First-principles data

| Compound | Symmetry | System | Theory | Remark | Mass density [g/cm^3] |
|---|---|---|---|---|---|
| AgGaSTe | Ima2 | 4.5 GPa | HSE | doubtful: two programs disagree under PBEsol | 6.361 |